When Pca2_1 ZrO2:(Al,Ti) with 12.5% Al and 6.25% Ti on the cation sublattice and 3.12% charge-compensating V_O on the O sublattice (fully relaxed, one Zr26Al4Ti2O62 special quasirandom structure (SQS), single-domain, x_1 along the long axis and x_3 along P, with P referenced to fluorite) is calculated with DFT-HSE06 (remark: not checked against measurements; the polar phase is strongly distorted), the d33,f (clamped film, along c) is -9.07 pm/V.
When the gas-phase reaction AlH2(MeCp) → AlH + MeCpH (MeCpH: 1-methylcyclopentadiene) is calculated with transition-state theory on r2SCAN-D4//PBE0-D3(BJ) with Lindemann falloff (remark: the same calculation in ωB97M-V missed its lab check on main-group rates; the saddle lies below the separated products; a bond opens before this saddle, over an unknown barrier), the upper bound on the rate constant as log10(k/s⁻¹), 300 °C, 100 Pa N2 is -5.4.
When the recoil ejection of Mo from the surface of Mo(110), with half a layer of O in threefold hollows (2×1) (kick along the outward normal to the Mo atom, which has 10 Mo-Mo and 1 Mo-O bonds to the surface and lies 1.20 Å below the highest atom, 1.12 nm² cell at 0 K) is calculated with DFT-r2SCAN (remark: this method missed its lab check on differences between elements' cohesive energies), the unrelaxed removal energy of neutral Mo (all atoms fixed) is 7.70 eV.
When the gas-phase reaction Zn(NEtMe)2 + H2O → Zn(NEtMe)(OH) + HNEtMe is calculated with ωB97M-V//PBE0-D3(BJ) (remark: not checked against measurements), the ΔrH(298 K) is -22.0 kJ mol⁻¹, the Gibbs free energy change of the reaction at 298 K and 1 bar is -34 kJ mol⁻¹, the Gibbs free energy change of the reaction at 500 K and 1 bar is -44 kJ mol⁻¹ and the Gibbs free energy change of the reaction at 700 K and 1 bar is -54 kJ mol⁻¹.
We ran LAK on r2SCAN geometries on an O atom (neighbours Zn at 1.82 Å (which has 4 O), Zn at 1.89 Å (4 O), Zn at 1.91 Å (4 O); 2.63 Å from the defect) at an O vacancy (charge +2; the missing O was bonded to 1 Ga and 2 Zn; nearest metals Zn at 1.9 Å, Ga at 2.4 Å, Zn at 2.5 Å, Ga at 2.8 Å and Zn at 3.6 Å) in amorphous In-Ga-Zn oxide (In:Ga:Zn = 1:3:6) (remark: such values missed their lab check; a learned potential made the glass) and found that its oxygen-17 quadrupolar coupling C_Q is 4.39 MHz and its electric field gradient asymmetry parameter is 0.13.
When the gas-phase dissociative ionization e⁻ + Et2S → CH3CH2S + C2H5⁺ + 2 e⁻ (parent molecule: diethyl sulfide) is calculated with PBE0-D3(BJ)//ωB97X-D3(BJ) (remark: not checked against measurements), the thermochemical threshold at 0 K is 11.11 eV.
We ran a collision-limit estimate on ωB97M-V//PBE0-D3(BJ) on the gas-phase reaction FeCpMe(CO)2 → FeCpMe(CO) + CO (remark: not checked against measurements; unsure, as CCSD(T) disagrees) and found that its log₁₀ of the upper-bound high-pressure-limit rate coefficient in s⁻¹ at 200 °C is 7.3, its log₁₀ of the upper-bound high-pressure-limit rate coefficient in s⁻¹ at 300 °C is 9.4 and its log₁₀ of the upper-bound high-pressure-limit rate coefficient in s⁻¹ at 400 °C is 10.9.
When Sn(NMe2)4 adsorbed on Si(111), with one CH3 on each top Si atom (coverage 0.87 per nm², intact) is calculated with HSE06-D3//r2SCAN+rVV10 (remark: not checked against measurements), the adsorption energy E_ads (negative = exothermic) is -0.55 eV.
When Si on C's site next to interstitial O in 4H-SiC in P63mc (4H polytype, charge 0, C1 symmetry, local vibrational mode: the 2nd highest of 3 found about its light atoms, an asymmetric Si-Si-Si stretch, in a phonon gap) is calculated with DFT-r2SCAN (remark: its lab check passed, but had no case like this; the structure changed as it relaxed), the harmonic wavenumber is 700 cm⁻¹, the wavenumber ν̃ in the harmonic approximation (Si-30 replacing Si-28 on the defect's Si site) is 689 cm⁻¹ and the harmonic wavenumber (³⁰Si in place of ²⁸Si at a Si 2.13 Å from the defect's Si) is 694 cm-1.
We ran DFT-r2SCAN on an In atom (with a share of the trapped electrons; neighbours O at 2.09, 2.15 and 2.18 Å; nearest metal Zn at 2.79 Å; 1.62 Å from the defect) at an O vacancy (charge 0; the missing O was bonded to 1 In, 1 Ga and 1 Zn; nearest metals In at 1.6 Å, Ga at 1.7 Å, Zn at 1.8 Å, In at 3.7 Å and Zn at 4.0 Å) in amorphous InGaZnO4 of low density (4.75 g/cm³) (remark: such values missed their lab check, which had only other elements; a learned potential made the glass; the sign means little, as η is near 1) and found that its indium-115 quadrupolar coupling C_Q is -353 MHz and its electric field gradient asymmetry parameter is 0.99.
We ran r2SCAN+rVV10//rev-vdW-DF2 on adsorbed Al(N(CH3)2)F2 on the mixed Al–Rh-terminated (110) facet of RhAl (remark: the same calculation in rev-vdW-DF2 missed its lab check) and found that its E_ads (negative if bound) is -2.71 eV and its reaction energy of formation from solid aluminum and the gases CH4, NH3, HF and H2 is -3.49 eV.
We ran PBEsol on r2SCAN geometries on titanium on a copper site at a coherent twin boundary (CTB) on (111) in Cu in Fm-3m, cubic (remark: not checked against measurements) and found that its segregation energy at the site closest to the fault plane (negative = bound) is 0.028 eV and its segregation energy at the lowest-energy site near the fault (negative = bound) is -0.010 eV.